Relaxed structures from a DFT study of As on Ga's site near the interface of Al2O3 on cation-terminated In0.5Ga0.5As(001)

They can include metastable forms and reference structures, such as a clean host or a free molecule. Learned potentials proposed many of the starting structures, and made any amorphous part.

A periodic cell (Al58As49Ga27H2In28O98, charge +2), relaxed in r2SCAN:
262
Lattice="11.849 0 0 0 11.7451 0 0.4268 0.5867 31.418" pbc="T T T"
In 0.462 0.13 0.036
In 6.538 5.623 0.01
Ga 9.106 3.141 0.1
O 7.888 10.611 0.131
Ga 2.651 3.31 0.223
In 11.453 6.603 0.264
In 6.141 0.069 0.454
Ga 8.982 9.283 0.833
Ga 2.915 9.178 0.857
As 4.393 4.729 1.52
As 7.665 1.809 1.668
As 10.276 4.716 1.666
As 7.552 7.465 1.747
As 1.693 1.663 1.834
As 1.568 7.463 1.835
As 10.564 10.778 1.89
As 4.442 10.626 2.013
In 0.06 3.216 3.119
In 5.941 3.265 3.078
Ga 9.035 0.364 3.227
Ga 3.124 6.071 3.191
Ga 8.902 6.072 3.245
In 6.017 8.955 3.28
In 0.098 9.108 3.312
Ga 3.023 0.338 3.394
As 1.724 4.607 4.639
As 7.672 10.515 4.628
As 4.492 1.778 4.72
As 10.343 1.816 4.723
As 7.557 4.605 4.7
As 4.372 7.567 4.739
As 10.331 7.55 4.683
As 1.721 10.518 4.797
In 6.061 0.222 6.132
In 0.123 6.094 6.12
Ga 8.989 9.049 6.138
In 11.917 0.279 6.168
Ga 3.066 3.188 6.167
Ga 8.951 3.199 6.196
In 6.01 6.113 6.179
Ga 3.059 9.053 6.238
As 1.725 1.695 7.635
As 7.643 1.669 7.649
As 4.437 4.622 7.645
As 10.377 4.632 7.625
As 1.706 7.543 7.647
As 7.641 7.576 7.627
As 4.473 10.509 7.642
As 10.362 10.489 7.619
Ga 3.079 0.224 9.106
Ga 8.999 0.188 9.106
In 6.027 3.147 9.108
In 11.943 3.139 9.112
Ga 3.076 6.086 9.105
Ga 9.021 6.106 9.085
In 6.035 9.029 9.124
In 11.927 9.007 9.105
As 7.68 4.605 10.535
As 1.715 10.463 10.541
As 10.398 1.606 10.576
As 4.462 1.659 10.582
As 1.714 4.617 10.554
As 4.476 7.498 10.573
As 10.383 7.512 10.606
As 7.66 10.459 10.588
Ga 9.026 3.118 11.991
Ga 3.068 3.154 12.002
Ga 3.056 8.969 11.977
In 6.093 0.225 12.058
In 6.117 6.07 12.059
In 11.994 6.052 12.101
Ga 8.993 8.966 12.061
In 11.958 11.87 12.092
As 4.472 10.396 13.378
As 1.722 1.681 13.456
As 7.685 1.721 13.518
As 10.447 4.463 13.497
As 4.5 4.568 13.456
As 1.74 7.557 13.548
As 7.721 7.477 13.602
As 10.345 10.372 13.555
Ga 3.106 11.883 14.76
Ga 3.183 6.068 14.907
In 6.017 8.995 14.937
In 6.001 3.112 15.027
Ga 9.101 5.874 15.008
Ga 9.045 11.965 14.951
In 11.944 3 15.097
In 11.817 8.82 15.109
As 1.606 10.594 16.197
As 4.523 1.378 16.329
As 1.926 4.49 16.295
As 7.363 10.783 16.353
As 7.685 4.479 16.524
As 4.51 7.519 16.491
As 10.437 1.422 16.599
As 10.48 7.107 16.61
Ga 2.843 9.01 17.532
Ga 3.138 2.821 17.648
As 8.853 9.379 17.667
In 6.566 6.478 17.787
Ga 8.926 2.77 18.001
In 0.67 5.956 17.992
O 1.482 7.873 18.175
In 0.617 12.074 18.164
In 6.024 0.471 18.375
O 7.538 8.323 18.407
O 1.632 2.141 18.59
O 7.842 1.506 18.935
O 4.392 3.344 18.927
H 9.69 3.676 18.999
O 2.686 10.034 19.097
O 8.62 10.385 19.216
O 3.416 6.049 19.496
O 4.255 0.736 19.621
O 0.724 4.726 19.709
Al 1.096 8.636 19.702
O 5.635 10.278 19.659
Al 4.635 4.872 19.751
O 6.123 5.907 19.766
Al 7.142 9.41 19.849
O 11.333 9.382 19.784
Al 1.161 3.035 20.049
Al 3.921 10.802 20.132
O 11.71 11.805 20.066
Al 10.198 10.778 20.207
Al 4.374 2.289 20.602
O 11.943 7.192 20.562
Al 8.025 1.525 20.764
O 11.488 2.592 20.804
O 6.281 2.217 20.895
O 2.346 8.359 20.949
Al 3.161 6.844 20.989
O 9.598 0.586 21.137
O 2.619 3.011 21.06
Al 0.495 5.637 21.201
O 7.184 8.274 21.211
O 4.803 4.078 21.35
Al 6.224 6.746 21.372
Al 10.941 8.463 21.396
O 8.572 3.162 21.483
O 9.532 9.674 21.463
Al 11.448 0.962 21.705
O 3.194 10.675 21.815
Al 10.31 3.376 21.918
Al 6.722 3.727 21.907
O 7.355 11.939 21.908
O 2.153 5.702 21.957
O 4.591 6.967 21.997
O 4.31 1.261 22.192
O 10.973 5.019 22.161
O 1.28 1.002 22.415
Al 3.082 4.138 22.43
O 6.963 5.478 22.356
O 9.872 7.472 22.466
Al 8.462 8.629 22.541
O 0.345 9.179 22.485
Al 2.176 9.296 22.457
Al 5.996 1.113 22.614
Al 8.987 11.529 22.831
Al 2.889 12.149 22.846
O 10.867 11.519 23.075
O 11.023 2.376 23.216
O 6.531 2.728 23.351
Al 10.297 6.094 23.471
O 1.623 3.81 23.603
O 2.887 8.139 23.633
O 4.181 4.79 23.688
O 8.541 10.018 23.721
Al 1.094 2.123 23.821
Al 3.823 6.602 23.818
O 7.602 7.728 23.848
Al 11.838 10.304 23.839
O 8.832 1.225 23.942
Al 7.298 6.021 24.047
O 1.818 10.383 24.079
O 8.982 5.216 24.223
O 6.179 0.491 24.377
O 2.818 1.339 24.38
O 11.772 6.417 24.419
Al 7.328 1.821 24.614
Al 1.199 5.162 24.732
O 5.298 6.833 24.75
Al 10.326 1.705 24.877
Al 2.42 9.021 25.101
Al 8.178 8.97 25.135
O 12.105 1.494 25.229
Al 5.062 4.684 25.239
O 6.828 4.809 25.24
O 11.037 9.588 25.231
O 2.654 5.98 25.255
O 6.364 9.569 25.415
O 9.482 7.596 25.558
Al 8.563 4.167 25.7
Al 11.419 7.811 25.708
O 10.255 3.382 25.764
Al 3.715 1.494 25.9
Al 5.41 8.181 25.914
Al 6.085 11.252 25.854
O 4.655 3.054 25.966
O 7.841 2.552 26.083
O 1.261 8.348 26.215
O 3.744 8.787 26.221
O 9.761 0.521 26.253
O 1.051 4.339 26.305
O 4.583 11.827 26.551
O 8.607 9.723 26.724
Al 10.297 10.534 26.704
Al 0.752 1.077 26.839
O 4.557 5.381 26.91
Al 2.643 5.131 27.023
O 11.16 6.589 27.041
O 2.407 1.515 27.133
Al 11.432 3.691 27.079
Al 9.395 6.669 27.057
O 6.597 7.49 27.092
O 12.105 11.203 27.058
O 6.956 12.074 27.204
O 8.755 5.051 27.253
Al 8.475 1.285 27.353
Al 2.617 8.123 27.598
Al 4.882 3.685 27.736
O 11.565 2.099 27.869
O 1.94 6.477 27.984
Al 5.622 6.346 28.131
Al 7.652 8.844 28.057
O 3.124 3.834 28.213
O 10.841 9.464 28.211
Al 12.128 6.226 28.436
O 4.188 7.584 28.404
Al 5.428 12.129 28.358
O 4.93 2.114 28.472
O 8.859 2.666 28.546
O 6.3 4.624 28.474
O 8.885 7.469 28.478
O 6.088 9.725 28.473
Al 12.222 10.441 28.615
Al 8.046 4.221 28.714
O 11.76 4.517 28.682
O 1.971 9.551 28.69
Al 3.098 1.977 28.762
O 9.242 12.044 28.798
Al 10.531 1.454 29.206
O 3.727 11.926 29.162
Al 5.206 8.577 29.442
Al 10.017 8.483 29.463
O 8.462 9.502 29.547
O 11.455 7.194 29.679
O 11.744 11.801 29.713
O 6.191 7.119 29.758
Al 3.034 10.493 29.766
Al 8.083 11.163 29.781
O 6.535 12.051 29.834
O 1.739 2.159 29.933
Al 0.638 3.555 30.011
O 8.34 4.745 30.439
O 10.898 2.694 30.574
O 4.183 9.393 30.593
H 4.143 3.271 30.689
O 1.48 4.664 31.081
O 10.479 8.81 31.193
O 2.142 10.793 31.257

A periodic cell (Al58As49Ga27H2In28O98, charge +2), relaxed in r2SCAN:
262
Lattice="11.849 0 0 0 11.7451 0 0.4268 0.5867 31.418" pbc="T T T"
In 6.546 5.632 0.026
In 0.505 0.074 0.111
Ga 9.089 3.108 0.087
O 7.911 10.584 0.134
Ga 2.685 3.313 0.244
In 11.44 6.597 0.297
In 6.157 0.048 0.452
Ga 2.949 9.149 0.885
Ga 9.005 9.267 0.869
As 4.397 4.755 1.508
As 7.657 1.808 1.658
As 10.26 4.695 1.653
As 1.711 1.68 1.834
As 1.563 7.465 1.845
As 7.551 7.473 1.751
As 10.569 10.78 1.902
As 4.449 10.637 2.012
In 0.07 3.232 3.118
In 5.941 3.284 3.071
Ga 9.043 0.383 3.229
Ga 3.127 6.09 3.197
Ga 8.904 6.08 3.24
In 6.028 8.978 3.291
In 0.112 9.124 3.332
Ga 3.037 0.364 3.399
As 1.708 4.651 4.635
As 7.659 10.564 4.628
As 4.483 1.826 4.719
As 10.329 1.865 4.714
As 7.535 4.652 4.689
As 4.354 7.615 4.732
As 10.31 7.591 4.673
As 1.708 10.575 4.796
In 6.064 0.28 6.125
In 0.121 6.159 6.104
Ga 8.984 9.106 6.129
In 11.913 0.346 6.158
Ga 3.061 3.246 6.156
Ga 8.945 3.266 6.174
In 6.003 6.171 6.166
Ga 3.052 9.114 6.223
As 1.688 1.795 7.632
As 7.611 1.776 7.634
As 4.401 4.716 7.636
As 10.343 4.733 7.607
As 1.664 7.642 7.634
As 7.604 7.67 7.62
As 4.436 10.606 7.631
As 10.323 10.595 7.61
Ga 3.056 0.325 9.079
Ga 8.979 0.322 9.081
In 6.015 3.258 9.085
In 11.928 3.266 9.086
Ga 3.042 6.188 9.069
Ga 8.998 6.214 9.06
In 6.011 9.137 9.098
In 11.913 9.133 9.075
As 7.631 4.751 10.535
As 4.406 7.638 10.544
As 1.663 10.609 10.542
As 4.41 1.806 10.561
As 10.34 1.794 10.569
As 1.665 4.766 10.552
As 10.339 7.665 10.576
As 7.601 10.626 10.557
In 11.945 0.341 12.038
In 6.05 0.391 12.023
Ga 3.041 3.306 11.968
Ga 8.995 3.306 12.003
In 6.049 6.218 12.008
Ga 3.007 9.098 11.95
Ga 8.949 9.144 11.984
In 11.962 6.231 12.06
As 4.382 10.585 13.344
As 1.671 1.902 13.466
As 7.625 1.898 13.517
As 4.442 4.739 13.457
As 10.337 4.78 13.525
As 7.606 7.71 13.514
As 10.3 10.588 13.461
As 1.69 7.713 13.572
Ga 3.042 0.319 14.734
Ga 9.003 0.376 14.88
Ga 3.137 6.209 14.921
In 5.93 9.192 14.874
In 5.979 3.32 15.014
In 11.894 3.3 15.009
Ga 8.989 6.264 14.984
In 11.788 9.096 14.999
As 1.541 10.805 16.216
As 4.547 1.499 16.279
As 7.4 10.845 16.344
As 10.363 1.725 16.437
As 1.88 4.657 16.381
As 7.612 4.796 16.49
As 4.499 7.692 16.489
As 10.393 7.545 16.64
Ga 2.835 9.2 17.43
As 8.846 9.264 17.472
Ga 3.088 2.839 17.621
Ga 8.904 3.103 17.808
In 6.581 6.783 17.87
In 0.293 0.567 18.008
O 1.493 8.088 18.222
In 6.04 0.552 18.319
O 9.667 10.439 18.427
In 1.347 6.029 18.468
O 7.762 8.41 18.521
O 1.649 2.097 18.634
O 7.857 1.755 18.719
O 4.312 3.394 18.915
H 9.682 3.82 18.95
O 2.739 10.135 19.139
O 4.246 0.817 19.568
O 3.266 5.986 19.594
Al 4.65 4.888 19.744
Al 1.361 9.049 19.683
O 5.991 6.071 19.76
O 5.687 10.421 19.816
O 0.804 4.545 19.852
O 11.633 11.805 19.978
Al 1.23 2.887 20.143
Al 10.234 10.642 20.096
O 11.514 9.338 20.19
Al 3.974 10.916 20.171
Al 8.193 1.764 20.461
O 12.074 6.909 20.55
Al 4.439 2.291 20.601
Al 7.044 9.973 20.842
O 6.47 1.886 20.919
O 11.494 2.529 20.868
O 2.347 8.379 21.004
O 9.401 0.578 21.056
Al 3.021 6.797 21.11
O 8.913 9.786 21.073
O 2.708 2.99 21.176
O 5.119 3.944 21.187
Al 0.469 5.411 21.324
O 8.616 3.253 21.403
Al 6.132 6.729 21.425
Al 11.297 8.152 21.473
O 6.946 8.297 21.465
Al 11.421 0.859 21.642
O 3.194 10.677 21.833
Al 6.796 3.68 21.911
Al 10.316 3.316 21.994
O 4.485 6.806 22.038
O 7.109 11.318 22.025
O 2.1 5.621 22.115
O 4.364 1.211 22.159
O 10.927 4.948 22.299
O 1.257 0.944 22.386
O 6.943 5.454 22.366
O 9.93 7.474 22.38
Al 6.057 0.948 22.546
Al 8.453 8.486 22.508
Al 2.909 4.035 22.619
Al 2.246 9.278 22.553
O 0.441 8.916 22.709
Al 8.935 11.349 22.697
O 10.859 11.245 22.765
Al 2.909 12.169 22.822
O 10.953 2.214 23.241
O 6.625 2.597 23.284
Al 10.225 6.119 23.57
O 1.469 3.712 23.667
O 4.18 4.641 23.67
O 2.981 8.119 23.687
O 8.727 9.834 23.66
Al 1.006 1.995 23.843
Al 3.809 6.505 23.843
Al 11.832 10.22 23.842
O 8.819 0.988 23.878
O 7.697 7.607 23.893
Al 7.212 5.949 24.084
O 1.833 10.358 24.11
O 8.936 5.148 24.238
O 2.789 1.34 24.352
O 11.759 6.388 24.44
O 6.15 12.16 24.363
Al 7.349 1.68 24.571
O 5.342 6.744 24.692
Al 1.124 5.11 24.786
Al 10.246 1.603 24.929
Al 8.253 8.885 25.113
Al 2.461 8.999 25.146
O 12.037 1.277 25.207
Al 5.045 4.534 25.247
O 6.795 4.681 25.24
O 2.637 5.877 25.213
O 6.409 9.498 25.348
O 11.057 9.567 25.268
O 9.57 7.507 25.518
Al 8.554 4.089 25.701
Al 11.463 7.779 25.747
O 10.278 3.314 25.76
Al 6.079 11.168 25.842
Al 3.7 1.404 25.895
Al 5.451 8.114 25.866
O 7.914 2.438 25.989
O 4.647 2.944 25.974
O 1.299 8.299 26.233
O 3.789 8.692 26.242
O 1.034 4.264 26.337
O 9.726 12.182 26.278
O 4.557 11.722 26.508
O 8.624 9.628 26.706
Al 10.3 10.471 26.744
Al 0.732 0.986 26.845
O 4.531 5.301 26.875
Al 2.636 5.043 27.04
O 2.384 1.443 27.109
Al 11.411 3.619 27.122
O 11.192 6.536 27.065
Al 9.428 6.604 27.051
O 6.595 7.41 27.055
O 12.102 11.123 27.113
O 8.744 5.003 27.234
O 6.942 12.009 27.185
Al 8.452 1.235 27.389
Al 2.642 8.04 27.63
Al 4.869 3.607 27.755
O 11.534 2.006 27.862
O 1.94 6.399 27.98
Al 7.638 8.775 28.046
Al 5.609 6.294 28.124
O 3.117 3.748 28.208
O 10.838 9.389 28.223
O 4.187 7.489 28.442
O 6.053 9.657 28.402
Al 5.431 12.035 28.363
O 4.92 2.024 28.46
O 8.685 2.636 28.506
O 6.257 4.587 28.47
Al 12.134 6.156 28.483
O 8.888 7.417 28.451
Al 7.998 4.206 28.723
O 11.75 4.446 28.704
O 1.988 9.456 28.713
Al 0.388 10.335 28.656
Al 3.084 1.889 28.761
O 9.268 12.018 28.826
O 3.715 11.842 29.128
Al 10.645 1.294 29.271
Al 5.217 8.526 29.439
Al 9.999 8.423 29.477
O 8.44 9.457 29.519
O 6.249 7.098 29.719
O 11.446 7.143 29.698
Al 3.045 10.422 29.785
Al 8.105 11.119 29.804
O 11.791 11.687 29.761
O 6.536 11.96 29.826
O 1.713 2.076 29.907
Al 0.643 3.49 30.045
O 8.335 4.739 30.425
O 10.891 2.621 30.558
O 4.213 9.343 30.599
H 4.133 3.24 30.678
O 1.503 4.624 31.054
O 10.473 8.797 31.183
O 2.168 10.743 31.266

A periodic cell (Al58As49Ga27H2In28O98, charge +2), relaxed in r2SCAN:
262
Lattice="11.849 0 0 0 11.7451 0 0.4268 0.5867 31.418" pbc="T T T"
In 6.555 5.635 0.015
In 0.507 0.094 0.084
Ga 9.107 3.13 0.096
O 7.898 10.576 0.145
Ga 2.684 3.336 0.243
In 11.451 6.59 0.28
In 6.153 0.049 0.457
Ga 2.944 9.152 0.868
Ga 9.005 9.264 0.865
As 4.394 4.774 1.496
As 7.651 1.819 1.644
As 10.255 4.715 1.659
As 7.537 7.478 1.738
As 1.699 1.689 1.82
As 1.555 7.474 1.834
As 10.563 10.796 1.877
As 4.431 10.645 2.005
In 5.924 3.289 3.048
In 0.054 3.231 3.102
Ga 9.03 0.386 3.204
Ga 3.113 6.098 3.179
Ga 8.881 6.091 3.23
In 6.007 8.976 3.268
In 0.092 9.136 3.304
Ga 3.014 0.371 3.384
As 1.687 4.658 4.611
As 10.278 7.614 4.646
As 7.639 10.564 4.595
As 4.46 1.836 4.697
As 10.304 1.87 4.694
As 7.506 4.659 4.672
As 4.329 7.623 4.717
As 1.68 10.584 4.777
In 6.037 0.273 6.079
In 11.881 0.35 6.136
Ga 3.031 3.251 6.129
Ga 8.911 3.267 6.144
In 0.082 6.167 6.051
In 5.966 6.17 6.146
Ga 8.948 9.114 6.11
Ga 3.019 9.118 6.196
As 1.654 1.804 7.607
As 7.57 1.77 7.592
As 4.355 4.721 7.617
As 10.307 4.748 7.558
As 1.608 7.647 7.588
As 7.559 7.676 7.598
As 4.405 10.614 7.591
As 10.282 10.607 7.59
Ga 3.029 0.33 9.038
In 5.961 3.231 9.039
In 11.894 3.298 9.036
Ga 2.961 6.187 9.025
Ga 8.949 6.203 9.016
In 11.868 9.135 9.038
Ga 8.937 0.338 9.053
In 5.951 9.136 9.069
As 4.348 1.815 10.547
As 10.294 1.849 10.515
As 7.585 4.717 10.475
As 4.295 7.649 10.486
As 10.297 7.648 10.524
As 1.633 10.613 10.487
As 7.542 10.637 10.511
As 1.614 4.769 10.551
In 11.958 0.423 11.919
In 5.898 6.135 11.855
Ga 2.921 9.095 11.941
Ga 8.891 9.126 11.898
In 5.996 0.397 11.991
Ga 2.979 3.301 11.983
Ga 8.947 3.32 11.994
In 11.891 6.228 12.046
As 10.29 10.661 13.244
As 7.417 7.658 13.292
As 4.313 10.591 13.301
As 1.599 1.923 13.502
As 7.583 1.888 13.493
As 4.393 4.72 13.469
As 10.265 4.814 13.556
As 1.599 7.703 13.59
Ga 3.017 0.321 14.718
Ga 8.952 0.28 14.772
In 5.906 9.195 14.773
Ga 3.081 6.197 14.931
Ga 8.694 6.254 14.855
In 11.734 9.276 14.885
In 5.99 3.326 15.022
In 11.79 3.308 15.078
As 9.409 8.46 16.041
As 7.705 10.445 16.201
As 1.546 10.795 16.219
As 4.608 1.426 16.272
As 10.273 1.623 16.43
As 1.854 4.633 16.402
As 4.479 7.702 16.447
As 7.633 4.734 16.57
Ga 2.801 9.158 17.437
Ga 3.114 2.778 17.618
In 6.489 6.702 17.871
In 0.272 0.539 17.98
Ga 8.843 2.819 17.99
O 1.387 8.12 18.24
In 6.104 12.079 18.294
As 9.561 8.427 18.434
In 1.361 6.036 18.507
O 9.743 10.181 18.517
O 1.638 2.067 18.566
O 7.691 8.35 18.673
O 7.854 1.429 18.911
O 4.292 3.355 18.941
H 9.543 3.675 19.074
O 2.813 10.082 19.14
O 4.385 0.721 19.606
O 3.247 6.047 19.571
Al 1.374 9.094 19.719
O 5.782 10.269 19.743
O 0.798 4.507 19.826
Al 4.53 4.851 19.784
O 5.956 5.914 19.77
O 11.775 11.75 19.954
Al 1.212 2.833 20.097
Al 7.228 9.322 20.127
Al 10.275 10.674 20.156
Al 4.074 10.825 20.19
O 11.561 9.353 20.336
Al 4.422 2.262 20.602
O 12.094 6.865 20.596
Al 8.025 1.482 20.735
O 6.314 2.278 20.882
O 11.506 2.478 20.86
O 8.825 9.689 20.938
O 2.345 8.377 21.019
O 9.611 0.486 21.067
O 2.636 2.837 21.133
Al 3.007 6.794 21.134
Al 0.489 5.337 21.334
O 4.709 4.057 21.368
Al 6.092 6.596 21.428
O 6.972 8.101 21.369
O 8.613 3.064 21.537
Al 11.49 0.815 21.648
Al 11.37 8.114 21.562
O 3.282 10.629 21.843
O 7.359 11.963 21.913
Al 10.329 3.244 22.002
Al 6.829 3.651 21.967
O 2.132 5.568 22.077
O 4.476 6.804 22.053
O 4.36 1.197 22.194
O 10.906 4.908 22.276
O 1.29 0.866 22.437
O 6.928 5.391 22.399
O 9.936 7.509 22.401
Al 8.415 8.533 22.442
Al 3.113 4.013 22.485
Al 2.303 9.26 22.573
Al 6.014 1.065 22.676
O 0.509 8.88 22.801
O 10.902 11.231 22.833
Al 8.986 11.48 22.757
Al 2.932 12.098 22.871
O 11.043 2.213 23.26
O 6.583 2.653 23.398
Al 10.237 6.109 23.548
O 1.604 3.7 23.623
O 8.639 9.919 23.578
O 3.032 8.114 23.705
Al 1.085 2.009 23.837
O 4.201 4.662 23.767
Al 3.853 6.497 23.894
O 7.715 7.65 23.855
Al 11.904 10.23 23.877
O 8.9 1.083 23.96
Al 7.205 5.997 24.111
O 1.918 10.38 24.111
O 8.938 5.181 24.247
O 2.85 1.3 24.386
O 11.788 6.358 24.406
O 6.221 12.154 24.397
Al 7.4 1.707 24.635
Al 1.199 5.087 24.731
O 5.406 6.806 24.679
Al 10.339 1.648 24.959
Al 8.281 8.925 25.069
O 12.117 1.339 25.24
O 2.648 5.93 25.243
Al 2.508 9.001 25.151
Al 5.1 4.466 25.272
O 6.829 4.719 25.278
O 11.075 9.58 25.269
O 6.442 9.52 25.357
O 9.593 7.531 25.493
Al 8.579 4.121 25.71
Al 11.497 7.772 25.706
O 10.301 3.345 25.764
Al 3.729 1.39 25.929
Al 5.485 8.14 25.875
Al 6.125 11.173 25.887
O 4.711 2.903 26.018
O 7.917 2.483 26.064
O 1.323 8.318 26.219
O 1.076 4.27 26.309
O 3.824 8.715 26.257
O 9.782 12.218 26.309
O 4.603 11.725 26.554
O 8.653 9.657 26.678
Al 10.335 10.489 26.744
Al 0.773 1.013 26.876
O 4.571 5.293 26.866
Al 2.661 5.067 27.026
Al 9.456 6.632 27.028
O 11.219 6.556 27.041
O 2.427 1.452 27.148
Al 11.455 3.648 27.107
O 6.629 7.423 27.056
O 12.146 11.14 27.103
O 8.786 5.026 27.245
O 6.982 12.034 27.212
Al 8.494 1.256 27.41
Al 2.665 8.054 27.629
Al 4.9 3.616 27.78
O 11.57 2.044 27.873
O 1.964 6.418 27.98
Al 7.668 8.795 28.025
Al 5.646 6.298 28.112
O 3.145 3.774 28.212
O 10.856 9.431 28.235
O 8.921 7.445 28.43
O 4.215 7.491 28.432
O 6.077 9.666 28.39
Al 5.445 12.058 28.38
O 4.95 2.048 28.514
O 8.81 2.654 28.545
O 6.306 4.59 28.47
Al 12.155 6.186 28.463
Al 8.056 4.218 28.724
O 11.782 4.476 28.69
O 2.005 9.474 28.706
Al 0.408 10.375 28.659
Al 3.113 1.919 28.79
O 9.271 12.031 28.848
O 3.735 11.864 29.154
Al 10.613 1.372 29.26
Al 5.24 8.533 29.428
Al 10.018 8.445 29.47
O 8.454 9.467 29.512
O 6.27 7.104 29.713
O 11.464 7.165 29.683
O 11.792 11.744 29.741
Al 3.062 10.433 29.778
Al 8.112 11.124 29.81
O 6.544 11.964 29.838
O 1.738 2.115 29.924
Al 0.659 3.523 30.039
O 8.358 4.757 30.429
O 10.913 2.664 30.574
O 4.228 9.348 30.59
H 4.138 3.261 30.686
O 1.506 4.661 31.061
O 10.475 8.793 31.186
O 2.162 10.746 31.25
